Simulation summary

zinc-blende AlP, uniaxial strain ∥ [110]: +1.2%; GFN1-xTB (tight binding) (remark: without LO-TO splitting); highest zone-center phonon 368 cm-1 [measured: unstrained AlP (zincblende, F-43m): zone-centre TO phonon 54.62 meV (300 K)]